First-principles data

| Formula | Space group | Case | Theory | Remark | E$_f$ [eV] |
|---|---|---|---|---|---|
| C2 Fe1 Y2 | #12 | neutral C-site vacancy (next to 1 Fe), 30-atom cell, μ$_i$ = μ$_i$(pure element) | DFT-r2SCAN | doubtful | 1.3 |
| Ge3 Rh1 Sr1 | #107 | neutral Ge antisite on the Rh site, 25-atom cell, μ$_i$ = μ$_i$(pure element) | DFT (LDA) | doubtful: it includes the strain energy of another functional's geometry | 1.5 |
| Al7 Cu1 | #225 | neutral Al-site vacancy (next to 10 Al and 2 Cu), 64-atom cell, Al-rich growth conditions | SG4 | doubtful: it includes the strain energy of another functional's geometry | 1.0 |
| In1 Ir1 O8 Sc2 | #65 | neutral Li interstitial defect, 24-atom cell, μ$_i$ = μ$_i$(pure element) | PET-OMat-S (machine-learned potential) | - | -3.0 |
| P2 Rh2 Sr1 | #154 | neutral native Rh interstitial, 30-atom cell, μ$_i$ = μ$_i$(pure element) | DFT (LDA) | doubtful: it includes the strain energy of another functional's geometry | 1.0 |
| ordered Hf$_{0.5}$Zr$_{0.5}$N | #59 | neutral N-site vacancy, 32-atom cell, μ$_i$ = μ$_i$(pure element) | vdW-DF2 | doubtful: it includes the strain energy of another functional's geometry | 3.6 |
| YAuGa6 | P4/mmm | neutral C interstitial, 32-atom cell, from the pure elements | TM | doubtful: it includes the strain energy of another functional's geometry | 4.7 |
| Zr3AlC | Cmcm | neutral C interstitial, 30-atom cell, from the pure elements | DFT-PBEsol | - | -0.3 |
| As5 Ga5 In1 P1 | #6 | neutral Ga-site vacancy (site 2 of 5), 24-atom cell, μ$_i$ = μ$_i$(pure element) | DFT-PBEsol | doubtful | 3.1 |
| ordered Ta$_{0.5}$Nb$_{0.5}$W$_7$ | #65 | neutral Ta antisite on the W site (site 4 of 6), 32-atom cell, μ$_i$ = μ$_i$(pure element) | DFT-HSE06 | doubtful: it includes the strain energy of another functional's geometry | -0.4 |
| Al6 Ti1 | #12 | neutral Al-site vacancy (next to 10 Al and 2 Ti), 56-atom cell, Ti-rich growth conditions | vdW-DF-C09 | doubtful: it includes the strain energy of another functional's geometry | 1.3 |
| ZnAl | P4/nmm | neutral Zn-on-Al antisite, 32-atom cell, Zn-rich | r²SCAN+rVV10 | - | 0.2 |
| Ba3 O9 Sb2 Y1 | #164 | neutral Y antisite on the Ba site (site 1 of 2), 30-atom cell, μ$_i$ = μ$_i$(pure element) | DFT-r2SCAN | doubtful: the cell's symmetry or starting geometry may have kept it from a lower structure | 2.1 |
| BaSr2Ca4 | P3m1 | neutral Ba vacancy, 28-atom cell, from the pure elements | DFT-HSE06 | doubtful: it includes the strain energy of another functional's geometry | 0.8 |
| C5 Hf2 Nb1 Ta2 | #139 | neutral Ta-site vacancy, 50-atom cell, μ$_i$ = μ$_i$(pure element) | r²SCAN+SOC | doubtful: it includes the strain energy of another functional's geometry | 4.5 |
| In7P3As4 | Imm2 | neutral P-on-As antisite (site 2 of 2), 28-atom cell, from the pure elements | DFT-PBEsol | - | 0.0 |